First-principles data

r2SCAN gives Ca2ScNi9 (space group R-3m) a magnetic moment per atom of 0.22 μ_B/atom.
r2SCAN gives Mn3RuN (space group Pmmm) a magnetic moment per atom of 0.00 μ_B/atom.
r2SCAN predicts that K4HgPu3O12 (space group Im-3m) has a magnetic moment per atom of 0.30 μ_B/atom.
r2SCAN gives Rb2AuF4 (space group P4/mmm) a magnetic moment per atom of 0.00 μ_B/atom.
r2SCAN gives Ni3Pt2 (space group Fdd2) a magnetic moment per atom of 0.65 μ_B/atom.
r2SCAN+rVV10 gives Cs4La3PaSe8 (space group R-3m) a magnetic moment per atom of 0.00 μ_B/atom.
r2SCAN gives orthorhombic CuGeO3 (space group Pmma) a magnetic moment per atom of 0.00 μ_B/atom.
r2SCAN gives Ag2Mn2TaS6 (space group C2/m) a magnetic moment per atom of 0.00 μ_B/atom.
r2SCAN+rVV10 gives Co2NbTe3 (space group P2_1/m) a magnetic moment per atom of 0.00 μ_B/atom.
r2SCAN+rVV10 predicts that Y6Te2Se (space group C2/m) has a magnetic moment per atom of 0.00 μ_B/atom.
r2SCAN gives Cr3Si-type Ti3Pt a magnetic moment per atom of 0.12 μ_B/atom.
r2SCAN+U predicts that BaNi2F8 (space group C2) has a magnetic moment per atom of 0.18 μ_B/atom.
r2SCAN gives La4In3Si (space group Pmm2) a magnetic moment per atom of 0.00 μ_B/atom.
r2SCAN predicts that FeIr3 (space group Cmmm) has a magnetic moment per atom of 0.00 μ_B/atom.
r2SCAN predicts that Ca2MgRhO6 (space group C2/m) has a magnetic moment per atom of 0.00 μ_B/atom.
r2SCAN gives Ca2MnIr4Si3 (space group P-4m2) a magnetic moment per atom of 0.00 μ_B/atom.
r2SCAN+U+rVV10 gives TlCu2OsCl8 (space group P-1) a magnetic moment per atom of 0.00 μ_B/atom.
r2SCAN predicts that CrRh2Pd (space group P4/mmm) has a magnetic moment per atom of 0.00 μ_B/atom.
r2SCAN predicts that Y2CoNi3Ge4 (space group P-4m2) has a magnetic moment per atom of 0.00 μ_B/atom.
r2SCAN gives CaMnSe2 (space group P-3m1) a magnetic moment per atom of 0.00 μ_B/atom.
r2SCAN+U gives CaFeF5 (space group P2_1/c) a magnetic moment per atom of 0.00 μ_B/atom.
r2SCAN predicts that La2Mn3Ge5 (space group Ibam) has a magnetic moment per atom of 0.00 μ_B/atom.
r2SCAN+U predicts that FeTiO3 (space group Cc) has a magnetic moment per atom of 0.00 μ_B/atom.
r2SCAN predicts that Fe4Ir3Pd (space group Pmmm) has a magnetic moment per atom of 0.00 μ_B/atom.